Computed values

near-interface O vacancy complexed with 2 H atoms at HfO$_{2}$/Si(001), located 6.5 Å into the amorphous HfO$_{2}$ film from interface 1, the upper (001) silicon surface | HISS (remark: one site in one model; shallow levels aren't counted) | q(E$_{F}$ = E$_{VBM}$), Si 2 e | defect charge state with the Fermi level at the Si conduction band edge 0.00 e
N_2O≡Si• dangling bond with added S, near the Si$_{4}$O$_{5}$N$_{2}$/Si(001) interface, 1.9 angstroms inside the Si$_{4}$O$_{5}$N$_{2}$ (amorphous) from interface 1 | HSE06 (remark: one site in one model; shallow levels aren't counted; a lower structure may be missing) | q(E$_{F}$ = E$_{VBM}$), Si 0.00 e | defect charge state with the Fermi level at the Si conduction band edge -1 e
Si vacancy near the Si$_{3}$N$_{4}$/Si(111) interface, site with 4 bonded Si neighbours, 3.7 Å into Si from interface 1 | HISS (remark: one site in one model; shallow levels aren't counted; the defect moves or rebonds away from this site) | q(E$_{F}$ = E$_{VBM}$), Si 0.00 e | defect charge state with the Fermi level at the Si conduction band edge -1 e
interstitial H near the interface of HfO2/SiO2 on Si(001), 1.3 Å into the amorphous HfO2 from interface 3, the second interface of SiO2 with HfO2, bonded to 1 O at charge +1, bonded to 2 Hf at charge -1 | TASK (remark: one site in one model; shallow levels aren't counted; includes a wider rearrangement of the stack) | q(E$_{F}$ = E$_{VBM}$), Si 1 e | defect charge state with the Fermi level at the Si conduction band edge -1 e